Calculated properties

Crystal; Symmetry; Theory; E_f [eV per atom]
Be3Mo2B2; C2/m, #12; DFT (r2SCAN); -0.4
pyrochlore Tl2Ge2O7; -; DFT (r2SCAN); -1.4
SnTi2PbBa4O12; P4/mmm, #123; DFT (r2SCAN); -2.8
MnZn2O3; Cmc2_1, #36; DFT (r2SCAN); -1.7